[PBE0-D3(BJ)//ωB97X-D3(BJ)] gaseous SiHFBr, name: bromofluorosilyl radical: adiabatic ionization energy (AIE) = 8.02 eV
[r2SCAN on r2SCAN+rVV10 geometries] unsupported 6-cation-layer (001) slab cleaved from ferroelectric o-ZrO2 (Pca21), polar axis c, 1×2 cell, with 2 × (OH⁻ added on the positive face and H⁺ added on the negative face), doped with 2 Al for Zr and 1 O vacancy per 53 Å² cell, dopants in the middle layers (remark: not checked against measurements; the doped film is only metastable): Al solution energy referenced to α-Al2O3 and m-ZrO2 = 0.985 eV per Al